First-principles data

Al3Fe4Mn (space group P4/mmm), -2% uniaxial deformation along [001]; PBEsol+DMFT; largest screened d-shell local moment in the paramagnetic phase 1.782 μB; largest unscreened (instantaneous) d-shell local moment 2.536 μB
MnPd5 (space group Amm2); PBEsol+DMFT; largest screened d-shell local moment in the paramagnetic phase 4.138 μB; largest unscreened (instantaneous) d-shell local moment 4.212 μB